DFT results

ωB97X-D3(BJ) gives the gas-phase reaction Mo(N(CH3)2)4 + Si(NH2)4 → Mo(NHSi(NH2)3)(N(CH3)2)3 + HN(CH3)2 (second reactant: a molecular model of an amino group; surface modeled: silicon nitride) (remark: the new group bends back onto the metal, which a surface may not allow; a ground state's spin is unsure) a distance between the newly bonded Mo and N atoms in the first product of 2.01 Å, a MBO(Mo–N) for the new bond in the first product of 0.87 and a Hirshfeld stockholder charge on the first product's molybdenum atom of 0.63 e. ωB97X-V gives the reactant complex of the gas-phase reaction Mo(N(CH3)2)4 + cyclo[OSiH2OSiH2] → Mo(OSiH2OSiH2N(CH3)2)(N(CH3)2)3 (singlet; second reactant: a molecular model of a siloxane ring of two Si; surface modeled: silica) a r(Mo–N) of the scissile bond of 2.12 Å, a bond order (Mayer) of the Mo–N bond broken on going from reactants to products of 0.59, a r(Si–O) of the scissile bond of 1.77 Å, a bond order (Mayer) of the Si–O bond broken on going from reactants to products of 0.86, a d(Mo–O) for the bond formed by the reaction of 4.10 Å and a Mayer bond index of the Mo-O bond that the reaction creates of 0.00. ωB97X-D3(BJ) gives the gas-phase ligand exchange MoO2I2 + (CH3)2NNH2 → MoO2(CH3N(CH3)NH)I + HI a distance between the newly bonded Mo and N atoms in the first product of 2.01 Å, a MBO(Mo–N) for the new bond in the first product of 1.36, a Hirshfeld stockholder charge on the first product's molybdenum atom of 0.78 e, a length of the newly formed H–I bond in the second product of 1.61 Å and a H-I Mayer BO (bond formed, product 2) of 0.99. ωB97X-V gives the transition-state structure of the silylation Mo(N(CH3)2)4 + Si2H6 = Mo(N(CH3)2)3(SiH3) + SiH3N(CH3)2 in the gas phase (reaction path with spin multiplicity 3) a r(Mo–N) for the bond being broken of 2.14 Å, a MBO of the breaking Mo–N bond of 0.46, a breaking Si-Si bond distance of 2.56 Å, a Mayer bond-order index for the dissociating Si-Si bond of 0.70, a forming Mo–Si bond length of 2.96 Å and a BO_Mayer(Mo–Si) of the forming bond of 0.37.